Computed values

## Si6H16O4P2 (P-1, #2)
rVV10 results
density: 1.414 g/cm³
mean distance to the nearest neighbour: 1.406 Å
lattice constant a: 5.486 Å
lattice constant b: 6.756 Å
lattice constant c: 10.50 Å
mean distance from the Si site to its 2 nearest neighbours: 1.492 Å

## MoFeCoGe (F-43m, #216)
r2SCAN+rVV10 results
energy of formation: 0.07 eV/atom

## C10H8I2N2Pt (C2/c, #15), at 6 GPa
HSE06+D3(BJ) results
remark: doubtful
hole mass (harmonic mean over directions): 1.799 m_e

## SrRhO3 (P63/mmc)
PBEsol+DMFT results
largest lasting moment of a d shell in the paramagnet: 0.189 μB
largest instantaneous moment of a d shell: 1.351 μB
mass enhancement of the quasiparticles: 1.146

## Cu3I2ClBr6 (C2/m, #12)
DFT-PBEsol results
volume: 26.1 Å³/atom

## Bi2InO4F (C2/m, #12), -1.6% (001) biaxial strain
hybrid DFT (HSE06) results
calculated smallest direct gap: 3.485 eV
median energy of the optical transitions: 7.608 eV

## Tl2RbAsF6 (Fm-3m, #225)
PET-MAD-S 1.6 (machine-learned potential) results
volume: 20.0 Å³/atom

## ScFe2Ga4 (I4/mmm, #139), at 8 GPa
DFT (LDA) results
density of states within about 0.2 eV of the Fermi level: 0.615 states/eV per atom
spin polarisation near the Fermi level: -6.04 %
largest spin moment on one atom: 1.566 μB

## CaHgGe (P6_3/mmc, #194)
DFT (r2SCAN) results
volume: 24.4 Å³/atom

## PbFI, sheet, +2% uniaxial strain in its plane, at right angles to a shortest lattice vector
DFT-PBEsol results
lowest optical phonon at the zone centre (negative if imaginary): 35.95 cm⁻¹

## Zn5Ir6Al (Immm, #71)
vdW-DF-cx results
density of states within about 0.4 eV of the Fermi level: 0.731 states/eV per atom

## beta-arsenic tritelluride (R-3m, #166)
HSE12 results
calculated band gap: 0.51 eV
lab value: As2Te3 (C2/m): band gap = 1.0 eV (298 K)

## Cd2Hg2S3Se (Pm), -0.75% biaxial strain in the (010) plane
DFT-PBEsol results
energy relative to the unstrained cell: 0.791 meV/atom
mean in-plane stress, positive in tension: -0.603 GPa

## C2H6S2 (P212121)
r2SCAN+D3(BJ) results
mean electron mass: 1.46 m_e

## La2Sc4Sb2S (Cm, #8), at the lattice parameters of La2Sc4As2S
r2SCAN+D3(BJ) results
density of states within about 0.2 eV of the Fermi level: 0.812 states/eV per atom

## Al6PAs5 (R3, #146)
PBE0 results
onset of strong absorption (10 per μm): 4.217 eV
reflectance at 589 nm: 23.05 %
refractive index at 589 nm: 2.847
extinction coefficient at 589 nm: 0.000
refractive index at 193 nm: 2.587
extinction coefficient at 193 nm: 3.146